HSE06 predicts that an aluminum monovacancy (V_Al) in alpha-Al2O3 (R-3c) (spin-1/2 center with charge -2 and roughly C1 symmetry) has a total spin population on the Al atoms of -0.02 electrons and a total spin population on the O atoms of 1.02 electrons.